crystal	symmetry	case	method	remark	result
MnAlSi	Pnma, orthorhombic	electrons in the conduction band	r2SCAN+SOC	The undoped crystal's own electrons and holes change the coefficient by 10 μV/K or more up to 10¹⁸ per cm³ at 600 K and up to 10¹⁹ at 900 K, and the second set's often at heavier doping and lower temperature too. Those values hang on the gap, and on giving electrons and holes the same relaxation time	Seebeck coefficient at 600 K (doping 1e+18 per cm³) -729 μV/K; Seebeck coefficient at 600 K (doping 1e+19 per cm³) -582 μV/K; Seebeck coefficient at 600 K (doping 1e+20 per cm³) -385 μV/K; Seebeck coefficient at 600 K (doping 1e+21 per cm³) -196 μV/K
rhodium triphosphide	Im-3, cubic	hole carriers	HSE06+SOC	-	Seebeck coefficient at 600 K (doping 1e+18 per cm³) -1 μV/K; Seebeck coefficient at 600 K (doping 1e+19 per cm³) 9 μV/K; Seebeck coefficient at 600 K (doping 1e+20 per cm³) 45 μV/K